Compound; Symmetry; Case; Functional; Remark; Highest-frequency Γ mode without LO–TO splitting [cm^-1]
In4BSb5; Imm2; +0.5% biaxial strain in the (001) plane; r²SCAN; without LO-TO splitting; 523
BaCa4Te5; C2/m; -3% biaxial strain in the (001) plane; PBEsol; without LO-TO splitting; 210